First-principles data

Bi12BO20 (I23) by r2SCAN meta-GGA → area-weighted mean surface energy from the Wulff construction 0.46 J m-2, flatness of the crystal's equilibrium form 1, elongation of the equilibrium crystal shape 1, equilibrium morphology sphericity 0.96, formation energy ΔE$_{f}$ for a 5 nm crystallite -1.280 eV atom⁻¹
Mn$_{8}$Pd$_{15}$Ge$_{8}$F (#216) by r2SCAN meta-GGA → atomic volume 15 Å³ per atom
CsCuS$_{4}$ (#19) by HSEsol → calculated E$_{g}$^dir 2.93 eV, calculated band gap in the presence of spin-orbit coupling 2.91 eV, D$_{calc}$ 3.48 g cm⁻³, energy above the convex hull of competing phases -28 meV atom⁻¹
TiAlSn (P4/nmm) by r2SCAN meta-GGA → formation energy -0.3 eV atom⁻¹